DFT results

[r2SCAN+rVV10//rev-vdW-DF2] reaction ZrCp2Cl2* + AlI2* → ZrCp2Cl* + AlClI2* on Al-terminated D023-ZrAl3(110) (remark: the same calculation in rev-vdW-DF2 missed its lab check; a lower minimum lies just before the saddle; the top lies below the separated reactants or products): reaction barrier referenced to the separately adsorbed reactants = -0.10 eV
[DD-r2SCAN] diamond (C), (N_C + Ge_C) complex, minimum-energy configuration at every charge state: (+/0) defect level above the top of the valence band = 3.64 eV, pressure coefficient of the energy separation from the VBM up to the (+1/0) level = 12 meV/GPa, pressure coefficient of the depth of the (+1/0) charge transition level below the conduction band edge = -6 meV/GPa
[r2SCAN+rVV10] clean Ru(0001) surface, band of the C-H stretch of CH2 bonded to C and two Ru (the higher in wavenumber of 2 such; 2 modes per cell) at the reacting site after the step Et* → CH2=CH2* + H* (earlier: Et is adsorbed alone), cell area 1.0 nm² (remark: such values missed their lab check in r2SCAN+rVV10; the product may have lower forms): mean harmonic wavenumber weighted by IR intensity = 3119 1/cm, Morse-estimated fundamental ν01 = 2987 1/cm, harmonic frequency ω of the deuterated analog (D for H) = 2300 1/cm
[HSE06 ΔSCF on r2SCAN+rVV10 geometries] clean bixbyite In2O3(111) surface, C atom (bonded to 2 H, N and C; C-N 1.46 Å, C-C 1.53 Å; one of 3 alike) of intact adsorbed Hf(NEtMe)4, θ = 0.56 nm⁻² (remark: its lab check passed, but had no case like this): BE(C 1s) relative to E_vac of the surface prior to adsorption (single-line experimental calibration) = 290.83 eV
[r2SCAN with semicore states] amorphous In-Ga-Zn-O (In:Ga:Zn = 2:3:1), no defects (remark: such values missed their lab check; a learned potential made the glass): mean size of the quadrupole coupling C_Q of ⁶⁷Zn, highest of 8 quenched samples = 23.8 MHz, sample-to-sample 1σ of the mean ⁶⁷Zn quadrupolar coupling strength C_Q, 8 quenched samples = 1.2 MHz, mean size of the quadrupole coupling C_Q of ⁷¹Ga, mean over 8 quenched samples = 17.4 MHz, mean size of the quadrupole coupling C_Q of ⁷¹Ga, lowest of 8 quenched samples = 14.8 MHz, mean size of the quadrupole coupling C_Q of ⁷¹Ga, highest of 8 quenched samples = 19.3 MHz, 1σ scatter of the mean quadrupole coupling constant magnitude C_Q of ⁷¹Ga over 8 quenched samples = 1.5 MHz
[r2SCAN+rVV10] a-Nb2O5, reaction Nb-O + NH3 → Nb-NH2 + H-O of one molecule with one Nb-O bond, transition structure for scission of a representative 2 Å bond in a 148° Nb–O–Nb bridge, target Nb bound to 6 O, departing O to 2 Nb (remark: a learned potential made the glass; other bonds change too; the attacked bond doesn't fully break): imaginary vibrational frequency with the remaining glass atoms frozen = 1095 1/cm, interatomic distance from the attacked Nb center to the leaving-group O = 2.23 angstrom, r(Nb_attacked–N_molecule) = 2.41 angstrom, interatomic distance between the reacting molecule's N and the migrating H = 1.32 angstrom, separation between the departing oxygen and the hydrogen being transferred = 1.21 angstrom
[rev-vdW-DF2] CH3CH(CH3)CH3(ads) → CH3C(CH3)CH3(ads) + H(ads) on RuAl(110) with mixed Al/Ru termination: C-H separation at the saddle point for the dissociating bond = 1.59 angstrom, ν‡ (magnitude of the imaginary frequency, fixed slab) = 877 1/cm, net QTAIM charge on the adsorbate in the transition state = -0.19 e, ZPE correction to the forward barrier = -0.15 eV
[RPBE on r2SCAN geometries] Al3Sc [No. 221], vacancy-mediated K diffusion, substitutional on the Al site, paired with an Al vacancy, chemical potentials limited by the elemental phases or spontaneous vacancy formation, competing compounds neglected (remark: the same calculation in r2SCAN missed its lab check; diffusion in real samples may be far faster): Ea for diffusion, equilibrium cv, Al-rich = 2.12 eV, Ea for diffusion, equilibrium cv, Sc-rich = 1.54 eV
[ωB97M-V/SMD//B3LYP-D4] aqueous-phase Si–H bond scission in SiF3-H by water (aided by H3PO4), explicit solvation by 3 further H2O, 1 mol dm⁻³ etchant, by an associative mechanism (remark: this method missed its lab check): electronic energy ΔE of the prereaction complex referenced to the free reactants = -25.1 kJ mol⁻¹, relative electronic energy of TS1 (Si–O formation and H transfer, separated reactants set to zero) = 4.6 kJ mol⁻¹, electronic energy of INT (adduct) relative to infinitely separated reactants = -38.9 kJ mol⁻¹, electronic energy at the second saddle point (breaking Si···H bond, transfer of H) with the separated reactants taken as zero = 30.2 kJ mol⁻¹, electronic energy of the post-reaction complex with respect to the separated reactants = -103.6 kJ mol⁻¹
[DFT (r2SCAN)] amorphous In-Ga-O with In:Ga = 1:1, hydroxyl's H at interstitial H (charge +1) (remark: such values missed their lab check, which had only other elements; a learned potential made the glass; some sites include a lasting rearrangement of the glass): ²H quadrupole coupling constant magnitude C_Q averaged over the 5 sites where the parent O is coordinated by 3 In = 0.233 MHz, mean magnitude of the ²H quadrupolar coupling constant C_Q over the 9 sites whose O is bonded to 1 In and 1 Ga = 0.212 MHz
[HSE06 ΔSCF] SiO2/GaN (polar faces), added F atom (bonded to 1 Si at 1.68 Å and 1 Ga at 2.12 Å with an angle of 118°; 1.0 Å into the amorphous SiO2 from the interface at the Ga face (0001) of GaN) at an O vacancy with added F (charge +1; 1.0 Å into the amorphous SiO2 from the interface at the Ga face (0001) of GaN) in a stack (remark: atoms' shifts narrowly missed their lab check; one small model of the interface): F 1s BE referenced to the GaN VBM (calibrated to a single experimental peak) = 685.15 eV
[HSE06 at r2SCAN's lattice] MgO, (Ga_Mg + B_Mg) complex, charge +2, Cs symmetry, local vibrational mode: the 2nd highest of 4 (remark: its lab check passed, but had no case like this): harmonic wavenumber = 1178 1/cm
[PBEsol on HSE06 geometries] wurtzite AlN [P63mc], Na on Al's site, charge +2, spin 1, about C3v symmetry (remark: such values missed their lab check; the ground state is unsure; may be spin-contaminated; not corrected for spin contamination): axial ZFS DSS from the spin-spin interaction alone = 3208 MHz, spin-spin ZFS parameter abs(ESS) = 0.00 MHz
[HSE06 on r2SCAN+rVV10 geometries] slab model of the orthorhombic Pca21 Hf0.5Zr0.5O2 (101) surface (free-standing, 8 cation layers), 1 HF adsorbed for every 37 Å² of each face, alternately stacked Hf and Zr planes, polar direction parallel to c (remark: not checked against measurements): relative energy of the parent bulk polymorph, referenced to bulk monoclinic P21/c = 66.5 meV per cation
[DD-PBE0 on HSE06 geometries] 4H-SiC, vacant Si site next to a vanadium dopant on a Si site, 4H, charge state -2, spin 1/2, hk configuration on the Si sublattice, near-C1 symmetry (remark: the ground state is unsure): net spin magnetization summed over all C sites = 0.99 electrons, net spin magnetization summed over all Si sites = 0.05 electrons, net spin magnetization summed over all V sites = -0.04 electrons
[harmonic transition-state theory on rev-vdW-DF2] the reaction SiH4* → SiH3* + H* on Si-terminated NbSi2(10-12) precovered with 16.9 Nb per nm², 1.53 nm² cell (remark: this method missed its lab check on clean surfaces' barriers; the surface itself rearranges; the layer rearranges into a lower form than its reference; an adsorbed state may be short-lived; it may split as it lands; counts from the reactant's rearranged layer; the layer is metastable): 200 °C forward rate constant, log10(k/s⁻¹) = 12.9, 300 °C forward rate constant, log10(k/s⁻¹) = 12.9, 400 °C forward rate constant, log10(k/s⁻¹) = 12.9
[PBEsol on HSE06 geometries] rutile (TiO2), (H_i + Al_Ti) complex, charge +1, spin 1/2, about C1 symmetry, nucleus: O with 1 Al at 1.94 Å and 2 Ti at 2.14 to 2.16 Å, with the most spin: Fermi contact hyperfine coupling a_iso of ¹⁷O = -22.1 MHz, anisotropic ¹⁷O hyperfine coupling constant b (A∥ = a + 2b) = -80.0 MHz, ¹⁷O quadrupolar coupling constant CQ = -7.12 MHz, atomic spin population (Voronoi partitioning) = 0.549 electrons
[HSE06 (partly with r2SCAN force constants) + T-matrix and Boltzmann transport] β-Si3N4, Pb_Si defect, defect charge q = 0, n_def = 1 × 10^20 cm^-3, orientation-averaged (remark: the same calculation in r2SCAN missed its lab check; this method makes the pure crystal's conductivity far too high): thermal resistivity increment ΔW (300 K) = 14 m K/kW
[r2SCAN+rVV10] Al-substituted Pbca ZrO2 (antipolar orthorhombic), Al/(all cations) = 12.5%, compensating O vacancy site fraction = 3.12%, in-plane lattice fixed to the polar phase's (001) plane at -2% biaxial strain, most stable orientation of this phase, one Zr28Al4O62 special quasirandom structure (remark: not checked against measurements; the polar phase is strongly distorted): relative energy (polar Pca2_1 film = 0) = 14.2 meV per formula unit
[DFT (r2SCAN)] amorphous In-Zn oxide (In:Zn = 2:1), O atom (bonded to 3 In; 2.11 Å from the defect) at interstitial H (charge -1; as a hydroxyl; nearest metals Zn at 2.4 Å, Zn at 2.7 Å, Zn at 2.7 Å, In at 2.8 Å and In at 2.9 Å) (remark: such values missed their lab check; a learned potential made the glass; it may ionize in a larger cell; metals trap two of the electrons, and in HSE06 such forms are almost never as stable as charge +1; includes a lasting rearrangement of the glass): ¹⁷O quadrupolar coupling constant C_Q = 4.75 MHz, asymmetry parameter of the nuclear quadrupole interaction = 0.47
[DD-RSH-CAM] Mg3CdTe4 [No. 215], Li_Mg defect, alloy with an ordered atomic arrangement (remark: this method missed its lab check): highest stable defect charge state = 1 e, lowest stable defect charge state = -1 e
[RPBE ΔSCF on r2SCAN+rVV10 geometries] bare NiSi (010) substrate (Pnma axes, b < a, c), C atom (bonded to H, C and N, and to Ni of the surface) of intact adsorbed pyrrole, θ = 0.89 nm⁻² (remark: its lab check passed, but had no case like this; the thin slab distorts; the surface is metastable, as it has a lower form): EB(C 1s) (EF = 0, calibrated to one experimental line) = 285.42 eV
[LDA on PBEsol geometries] a-Ru45Si30O25, structure obtained by quenching the liquid (remark: its elements have begun to separate, so it may depend on the cell's size; a learned potential made the glass): electronic density of states at the Fermi energy = 0.56 states/(eV atom)
[DD-RSH-CAM] GaAl3P4 [No. 215], Ir_Al defect, alloy with an ordered atomic arrangement: highest stable defect charge state = 2 e